Simulation summary

- tetragonal NaHgSbS4 (I-4, No. 82): GGA-PBEsol mean electron effective mass 0.38 electron masses
- rhombohedral cesium barium thallium iodide CsBa2TlI6 (R3, No. 146): r²SCAN mean electron effective mass 1.36 electron masses
- Zn4SSe2Te (R3m): GGA-PBEsol mean electron effective mass 0.09 electron masses
- rhombohedral Pb3Ge4S3Se4 (R3m, No. 160): BEEF-vdW mean electron effective mass 0.30 electron masses
- tetragonal KGaSiS4 (I-4, No. 82): r²SCAN (remark: doubtful) mean electron effective mass 1.65 electron masses
- GeSi4C4Sn (I-4): r²SCAN mean electron effective mass 0.29 electron masses
- Mg2SbAsO6 (Cmcm): r2SCAN+D4 mean electron effective mass 0.84 electron masses
- rhombohedral BeCd3S2Te2 (R3m, No. 160): r²SCAN mean electron effective mass 0.15 electron masses
- trigonal rubidium sodium platinum carbide RbNaPtC2 (P3m1, No. 156): GGA-PBEsol mean electron effective mass 0.20 electron masses
- monoclinic Li4TeSeS4 (C2/m, No. 12): optB88-vdW mean electron effective mass 0.43 electron masses
- cubic Ba2ScAsO6 (Fm-3m, No. 225): GGA-PBEsol mean electron effective mass 0.57 electron masses
- monoclinic Sn2Ge2S2TeSe (Pm, No. 6): vdW-DF3-opt1 mean electron effective mass 0.27 electron masses
- rhombohedral Ge4SSeTe2 (R3m, No. 160): HSE03 mean electron effective mass 0.24 electron masses
- AgCd2InS4 (I-42m): r2SCAN+rVV10 mean electron effective mass 0.14 electron masses
- rhombohedral ordered In0.8Al0.2Sb (R3m, No. 160): HISS mean electron effective mass 0.05 electron masses
- orthorhombic Cs4K2Rb2Se3S (Fmm2, No. 42): r²SCAN mean electron effective mass 0.35 electron masses
- SrGaAlTe4 (P4/nbm): MS1 mean electron effective mass 0.27 electron masses
- orthorhombic RbCN (Pmmn, No. 59): DFT-LDA mean electron effective mass 1.05 electron masses
- monoclinic MgCdSi2Sb2As2 (C2, No. 5): DFT-LDA mean electron effective mass 0.08 electron masses
- triclinic CsB3S5 (P1, No. 1): GGA-PBEsol mean electron effective mass 1.06 electron masses
- monoclinic AuPS2 (Cm, No. 8): PBEsol+D3(BJ) mean electron effective mass 0.22 electron masses
- orthorhombic GaAlB2Sb4 (Pmm2, No. 25): HSE mean electron effective mass 0.15 electron masses
- orthorhombic BeCd2S2Se (Imm2, No. 44): PBEsol+D3(BJ) mean electron effective mass 0.17 electron masses
- Mg2HfTiN4 (P2/m): N12 (remark: doubtful) mean electron effective mass 0.39 electron masses
- trigonal calcium silver telluride CaAg2Te2 (P-3m1, No. 164): mBEEF mean electron effective mass 0.15 electron masses
- tetragonal scandium gallium aluminum nitride ScGaAlN3 (I4mm, No. 107): SCAN (remark: doubtful) mean electron effective mass 0.31 electron masses
- trigonal In2Al4P3Sb3 (P3m1, No. 156): rMGGAC mean electron effective mass 0.21 electron masses
- monoclinic Ac4N2TeSeI2 (Cm, No. 8): r2SCAN+D3(BJ) mean electron effective mass 0.39 electron masses
- orthorhombic beryllium zinc sulfide BeZnS2 (Pmc21, No. 26): HSEsol (remark: doubtful) mean electron effective mass 0.37 electron masses
- trigonal barium strontium tantalum selenide Ba3SrTa2Se9 (P-3m1, No. 164): r2SCAN+D3(BJ)-ATM mean electron effective mass 0.29 electron masses
- monoclinic Cd5ZnS4Se2 (Cm, No. 8): DFT-LDA mean electron effective mass 0.08 electron masses
- monoclinic CsSiH2 (C2, No. 5): r2SCAN+D4 mean electron effective mass 0.51 electron masses